Task: estimate the B3LYP-D4/C-PCM result for TS3 of the aqueous Si(NHSiH3)3-NH2 + H2O reaction assisted by H2SO4 (Si–N cleavage, cluster model of SiN_x) (3 further explicit waters, etchant at 1 mol/L, its parts already together, associative path; at this point: H transfer).
Answer: Si–N distance to the leaving group 2.018 Å and imaginary-mode frequency ν_i (magnitude) 772 1/cm

Q: What does B3LYP-D4/C-PCM give for the second intermediate in the aqueous cleavage of the Si-N bond of SiF3-NHSiH3 (a cluster model of silicon nitride) by H3PO4 with H3O⁺ (3 further explicit waters, etchant at 1 mol/L, its parts already together, associative path; at this point: adduct)?
A: The Si–N distance to the leaving group is 1.924 Å, the interatomic distance between Si and O in the new bond is 1.667 Å and the bond angle between the newly attached and departing groups is 87 degrees.

Q: What does B3LYP-D4/C-PCM give for the first intermediate (IM1) in the aqueous reaction of the OH⁻ ion with SiH(OH)2-NHSiH3 (silicon nitride cluster model, Si-N cleavage) (3 further explicit waters, etchant at 1 mol/L, associative path; at this point: adduct)?
A: The Si–N distance to the leaving group is 1.761 Å.

Task: estimate the B3LYP-D4/C-PCM result for the second transition state in the aqueous cleavage of the Si-N bond of Si(NHSiH3)F2-NHSiH3 (a cluster model of silicon nitride) by acid hydrolysis with H3O⁺ (3 further explicit waters, etchant at 1 mol/L, associative path; at this point: H transfer).
Answer: Si–N distance to the leaving group 1.868 Å and imaginary-mode frequency ν_i (magnitude) 480 1/cm